compound & symmetry & method & result \\
\hline
Cd2Hg2ZnSe3S2 & Cm, monoclinic & HSE & ρ 6.221 g/cm3; mean nearest-neighbor separation 2.524 Å; lattice constant a 14.02 Å; cell parameter along the b axis 4.196 Å; unit-cell edge length c 10.36 Å; lattice angle β of the conventional cell 119.5 degrees \\
Co2PdAu6 & C2/m, monoclinic & r²SCAN & ρ 16.06 g/cm3; mean nearest-neighbor separation 2.749 Å; lattice constant a 9.061 Å; cell parameter along the b axis 4.132 Å; unit-cell edge length c 8.386 Å; lattice angle β of the conventional cell 112.1 degrees \\
Na2Sc2TiSn3O12 & R3 & r²SCAN & ρ 5.158 g/cm3; mean nearest-neighbor separation 2.035 Å; lattice constant a 5.367 Å; unit-cell edge length c 28.33 Å; mean interatomic distance between titanium and its 3 nearest neighbouring atoms 1.894 Å; mean interatomic distance between tin and its 3 nearest neighbouring atoms 2.035 Å \\
AgNi2Pd2Sn & Imm2, orthorhombic & r²SCAN & ρ 10.16 g/cm3; mean nearest-neighbor separation 2.566 Å; lattice constant a 4.798 Å; cell parameter along the b axis 5.513 Å; unit-cell edge length c 6.881 Å; mean interatomic distance between nickel and its 6 nearest neighbouring atoms 2.473 Å \\
Y2O2Cl5 & Cmmm, orthorhombic & GGA-PBEsol & ρ 2.827 g/cm3; mean nearest-neighbor separation 2.434 Å; lattice constant a 8.264 Å; cell parameter along the b axis 13.52 Å; unit-cell edge length c 4.071 Å; mean interatomic distance between yttrium and its 2 nearest neighbouring atoms 2.118 Å \\
Y4Mg6SiGe3 & P1, triclinic & r²SCAN & ρ 3.943 g/cm3; mean nearest-neighbor separation 2.755 Å; lattice constant a 5.704 Å; cell parameter along the b axis 8.242 Å; unit-cell edge length c 8.244 Å; mean Si NN distance 2.482 Å \\
Mn3FeBC3 & Pm, monoclinic & r²SCAN & ρ 6.352 g/cm3; mean nearest-neighbor separation 1.870 Å; lattice constant a 4.021 Å; cell parameter along the b axis 2.812 Å; unit-cell edge length c 6.342 Å; lattice angle β of the conventional cell 102.8 degrees \\
MoWS2Se2 & P2/m, monoclinic & HSE06+D3 & ρ 7.306 g/cm3; mean nearest-neighbor separation 2.424 Å; lattice constant a 5.532 Å; cell parameter along the b axis 3.202 Å; unit-cell edge length c 12.88 Å; lattice angle β of the conventional cell 90.11 degrees \\